m-zirconium(IV) oxide, complex formed by Cl substituting for O and Sc substituting for Zr (Cl(O)–Sc(Zr)), charge state +2, at the O site coordinated by 3 Zr at 2.05–2.16 Å by DFT-r2SCAN → O Bader charge (one atom, 3.0 Å from the defect center) -1.35 e, Zr Bader charge (one atom, 3.1 Å from the defect center) 2.62 e, O Bader charge (one atom, 3.1 Å from the defect center) -1.31 e, O Bader charge (one atom, 3.2 Å from the defect center) -1.38 e, average Bader charge of 2 O atoms 3.4 Å from the defect center -1.32 e, O Bader charge (one atom, 3.5 Å from the defect center) -1.29 e
pristine monoclinic HfO2(-111), O atom (bonded to C, and to Hf of the surface; O-C 1.17 Å, O-surface Hf 2.45 Å; one of 2 alike) of intact adsorbed dicobalt hexacarbonyl tert-butylacetylene, areal coverage of 0.76 per square nanometer by r2SCAN on r2SCAN+rVV10 geometries (remark: at best metastable, as a reacted form is lower; less sure, as electrons probably drifted into a level that the hole pulls down) → final-state partial charge on O from Bader analysis, including the charge of the core hole -0.75 e, change in adsorbate Bader electron population from the ground state to the core-hole state (overestimates electron transfer) 0.13
alpha-Al2O3 [R-3c], C on Al's site next to La on Al's site, charge -1, atom: O with 3 Al at 1.77 to 1.86 Å and 1 La at 3.01 Å, 2.5 Å from the defect by DFT-r2SCAN → ground-state q_Bader(O) -1.61 e, Δq_Bader(O) relative to the pristine bulk 0.06 e
hydroxylated hexagonal La2O3(0001), with 10.0 OH per nm², surface O atom (bonded to H and 2 La, and to Si of the adsorbate; donating an H bond to O; 0.2 Å above the adsorbate-free surface's top heavy atom) beside the adsorbed product of the step O-H* + Si2Cl6 → O-Si(SiCl3)Cl2* + HCl (SiCl3 = trichlorosilyl), coverage 0.83 per nm² by r2SCAN on r2SCAN+rVV10 geometries (remark: one of several forms of this termination; the surface is metastable, as it has a lower form; the product may have lower forms) → ground-state partial charge on O from Bader analysis -1.48 e